silver aluminum sulfide (AgAl5S8) (F-43m) / r²SCAN+rVV10 / average volume per atom: 18.4 A^3/atom
RhSbAs (P21/c) / r2SCAN / average volume per atom: 19.8 A^3/atom